Calculated properties

Na3PO4 in #218 / r2SCAN meta-GGA / density: 2.66 g/cm³ / energy above competing phases: 46 meV/atom / cohesive energy: 4.57 eV/atom; vs measured: Na3PO4 (P-421c): cohesive energy 3550.7 kJ/mol (298 K)
Li2Zr7S9 in #187 / r2SCAN meta-GGA / density: 4.89 g/cm³ / cohesive energy: 5.66 eV/atom / states at Fermi level: 0.235 per eV per atom
Hf2CBi in #166 / r2SCAN meta-GGA / density: 13.06 g/cm³ / energy above competing phases: 74 meV/atom / cohesive energy: 6.27 eV/atom / states at Fermi level: 0.49 per eV per atom
Cu4Au2Be2Te3 in P-4m2 / r2SCAN meta-GGA / density: 8.45 g/cm³ / energy above competing phases: 149 meV/atom / cohesive energy: 3.41 eV/atom / states at Fermi level: 0.26 per eV per atom
Bi4InS7 in #8 / r²SCAN+rVV10 / density: 6.58 g/cm³ / energy above competing phases: 76 meV/atom / cohesive energy: 3.30 eV/atom / states at Fermi level: 0.38 per eV per atom
Pt3Ga2 in #166 / r2SCAN meta-GGA / density: 14.37 g/cm³ / energy above competing phases: 13 meV/atom / cohesive energy: 5.15 eV/atom / states at Fermi level: 0.26 per eV per atom
Cs2BiVO4(O2) in #19 / r2SCAN meta-GGA / density: 4.83 g/cm³ / energy above competing phases: 99 meV/atom / cohesive energy: 4.36 eV/atom
Ho5In3Al in P63/mcm / DFT (PBEsol) / density: 8.69 g/cm³ / states at Fermi level: 0.78 per eV per atom
In2C3Te3 in P-3m1 / r²SCAN+rVV10 / density: 5.40 g/cm³ / energy above competing phases: 34 meV/atom / cohesive energy: 4.72 eV/atom
Na8CaPd in #63 / r2SCAN meta-GGA / density: 1.58 g/cm³ / energy above competing phases: 14 meV/atom / cohesive energy: 1.60 eV/atom / states at Fermi level: 0.41 per eV per atom
Rb2Ba2SbP in #35 / r²SCAN+rVV10 / density: 3.63 g/cm³ / energy above competing phases: 95 meV/atom / cohesive energy: 2.94 eV/atom
TiTaIrPtSi2 in #25 / DFT (PBEsol) / density: 11.03 g/cm³ / energy above competing phases: 140 meV/atom
WMoSe2S2 in #187 / r²SCAN+rVV10 / density: 7.19 g/cm³ / energy above competing phases: 13 meV/atom / cohesive energy: 5.15 eV/atom
Be15AlC8 in F-43m / r2SCAN meta-GGA / density: 2.53 g/cm³ / energy above competing phases: 121 meV/atom / cohesive energy: 5.22 eV/atom / states at Fermi level: 0.05 per eV per atom
NbV4B6 in #65 / r2SCAN meta-GGA / density: 6.01 g/cm³ / energy above competing phases: 15 meV/atom / cohesive energy: 6.53 eV/atom / states at Fermi level: 0.32 per eV per atom
TeO2 in P-421m / r2SCAN meta-GGA / density: 5.00 g/cm³ / energy above competing phases: 7 meV/atom / cohesive energy: 3.70 eV/atom; vs measured: TeO2 (P41212): cohesive energy 3.495 eV per atom; TeO2 (paratellurite, P41212): density 5.9 g/cm³ (single crystal, 293 K)
BaSr3Pd2O6 in Pmm2 / r2SCAN meta-GGA / density: 6.24 g/cm³ / energy above competing phases: 14 meV/atom / cohesive energy: 4.97 eV/atom
LiAuGe2Cl6 in R-3 / r2SCAN meta-GGA / density: 3.34 g/cm³ / cohesive energy: 3.12 eV/atom
Hg3GeTe5 in #20 / r²SCAN+rVV10 / density: 7.09 g/cm³ / energy above competing phases: 22 meV/atom / cohesive energy: 2.20 eV/atom
Y2ScAlO in #123 / r2SCAN meta-GGA / density: 4.49 g/cm³ / energy above competing phases: 14 meV/atom / cohesive energy: 5.24 eV/atom / states at Fermi level: 0.71 per eV per atom
MgNiMnF6 in Pna21 / r²SCAN+U / density: 4.04 g/cm³ / energy above competing phases: 8 meV/atom
Os2Si in #62 / r2SCAN meta-GGA / density: 16.96 g/cm³ / cohesive energy: 7.06 eV/atom / states at Fermi level: 0.577 per eV per atom
Sc2ZrRu3 in Cmmm / r2SCAN meta-GGA / density: 8.05 g/cm³ / energy above competing phases: 2 meV/atom / states at Fermi level: 0.51 per eV per atom
TaRu2H in Immm / rev-vdW-DF2 / density: 13.56 g/cm³ / states at Fermi level: 1.079 per eV per atom